Computed values

1,3-diisopropylimidazol-2-ylidene adsorbed on a-SiO2 slab with 4.1 surface OH per nm² (1.45 nm² slab cell, gas phase at 10 Pa) was studied in transition-state theory on HSE06-D3(BJ)//r²SCAN+rVV10 (remark: not checked against measurements; one patch of a glass that a learned potential made; the slab has a lower form), where its log₁₀ of the equilibrium fractional surface coverage of the undissociated molecule at 250 °C, reactions excluded equals 0.0.

Within transition-state theory on r²SCAN+rVV10, bis(ethylcyclopentadienyl)ruthenium adsorbed on a full inhibitor layer of dichlorodimethylsilane (bound by SiMe2Cl2 + H* → SiC2H6Cl* + HCl; 2.6 per nm²) on amorphous Si3N4 with 4.3 NH2 and 4.3 NH per nm² (1.16 nm² cell, gas at 10 Pa) (remark: not checked against measurements; one patch of a glass that a learned potential made; the slab has a lower form; with estimated vibrations) is found to have a log₁₀ of the equilibrium fractional surface coverage of the undissociated molecule at 250 °C, reactions excluded of -7.3.

Within transition-state theory on rev-vdW-DF2//r²SCAN+rVV10, methoxo(methyl)bis(methylcyclopentadienyl)hafnium adsorbed on a full inhibitor layer of pyridine (bound by pyridine → pyridine*; 2.5 per nm²), less one molecule per cell, on bare Ru(0001) (1.57 nm² cell, gas at 10 Pa) (remark: not checked against measurements; with estimated vibrations) is found to have a log₁₀ of the equilibrium fractional surface coverage of the undissociated molecule at 250 °C, reactions excluded of -4.7.

W(CO)6 adsorbed on a full inhibitor layer of (dimethylamino)trimethylsilane (bound by SiMe3(NMe2) + H* → SiC3H9* + C2H7N; 2.7 per nm²), less one molecule per cell, on a-Al2O3 slab with 7.2 surface OH per nm² (1.11 nm² slab cell, gas phase at 10 Pa) was studied in transition-state theory on ωB97M-V//r²SCAN+rVV10 (remark: not checked against measurements; one patch of a glass that a learned potential made; the slab has a lower form; with estimated vibrations), where its log₁₀ of the equilibrium fractional surface coverage of the undissociated molecule at 250 °C, reactions excluded equals -6.2.

Within transition-state theory on r²SCAN+rVV10, tetrakis(tert-butoxo)hafnium adsorbed on amorphous HfO2 with 6.7 OH per nm² (2.39 nm² cell, gas at 10 Pa) (remark: not checked against measurements; one patch of a glass that a learned potential made) is found to have a log₁₀ of the equilibrium fractional surface coverage of the undissociated molecule at 250 °C, reactions excluded of 0.0.

H2 adsorbed on a full inhibitor layer of acetic acid (bound by AcOH → C2H3O2* + ½ H2; 6.7 per nm²) on Cu(111) (clean surface) (1.48 nm² slab cell, gas phase at 10 Pa) was studied in transition-state theory on rev-vdW-DF2//r²SCAN+rVV10 (remark: r2SCAN+rVV10 missed its lab check on layers' densities and losses), where its log₁₀ of the equilibrium fractional surface coverage of the undissociated molecule at 250 °C, reactions excluded equals -9.7.

Within transition-state theory on rev-vdW-DF2//r²SCAN+rVV10, pyrrole adsorbed on bare TiN(100) (1.16 nm² cell, gas at 10 Pa) (remark: not checked against measurements) is found to have a log₁₀ of the equilibrium fractional surface coverage of the undissociated molecule at 250 °C, reactions excluded of -6.3.

Within transition-state theory on optB88-vdW//r²SCAN+rVV10, pinacolborane adsorbed on Mo(110) (clean surface) (1.12 nm² slab cell, gas phase at 10 Pa) (remark: not checked against measurements) is found to have a log₁₀ of the equilibrium fractional surface coverage of the undissociated molecule at 250 °C, reactions excluded of 0.0.